DFT results

Crystal, Case, Method, Remark, Thermodynamic transition level ε(+2/+1) referenced to the valence band maximum of monoclinic HfO2 [eV], Thermodynamic transition level ε(+1/0) referenced to the valence band maximum of monoclinic HfO2 [eV], Thermodynamic transition level ε(0/-1) referenced to the valence band maximum of monoclinic HfO2 [eV]
O vacancy near the interface of monoclinic HfO2(001) on amorphous SiO2, "d = 0.8 Å from interface 2 into the monoclinic HfO2 layer, site with 2 Hf nearest neighbours", TASK, one site in one model; the same calculation in HSE06 missed its lab check, 3.20, 3.79, 5.03